DFT results

reaction Ti(CH3)2Cp2* → Ti(CH3)2(Cp)* + (Cp)* on Si/Ti-terminated Ti5Si3(0001) / rev-vdW-DF2 (remark: this method missed its lab check; the program warned about an electronic state; the path may rise further; only an estimate, as no saddle converged) / activation barrier from the adsorbed reactant 0.44 eV / energy of the transition state relative to the gas-phase reactant -1.37 eV
the reaction Cu(hfac)(vtms)* → Cu(hfac)* + vtms* on Al-terminated θ-CuAl2(001) precovered with 1.6 CH3CH(CH2)CH3 per nm², 1.83 nm² cell, hfac: hexafluoroacetylacetonate, vtms: vinyltrimethylsilane, SiC5H12 / optB88-vdW//rev-vdW-DF2 (remark: the same calculation in rev-vdW-DF2 missed its lab check on clean surfaces' barriers; the layer has a lower arrangement that the search missed; the barrier may be too high, as the path starts above the reactants' lowest state; the saddle has no imaginary mode on a rigid slab; the layer rearranges into a lower form than its reference) / activation barrier from the adsorbed reactant 0.95 eV / energy of the transition state relative to the gas-phase reactant -3.14 eV
AlCl₃* → AlCl₂* + Cl* on Ni(111) / rev-vdW-DF2 (remark: this method missed its lab check; it probably has a faster way to split; DFT didn't follow the whole path) / activation barrier from the adsorbed reactant 0.01 eV / energy of the transition state relative to the gas-phase reactant -1.81 eV
the reaction HCl* → Cl* + H* on Si-terminated NbSi2(10-12) precovered with 9.1 Cl per nm², 1.53 nm² cell / r2SCAN+rVV10//rev-vdW-DF2 (remark: the same calculation in rev-vdW-DF2 missed its lab check on clean surfaces' barriers; the surface itself rearranges; the layer rearranges into a lower form than its reference; the layer has a lower arrangement that the search missed; counts from the reactant's rearranged layer; the search may have missed a lower arrangement of the layer; may include a further rebuilding of the surface) / activation barrier from the adsorbed reactant 0.91 eV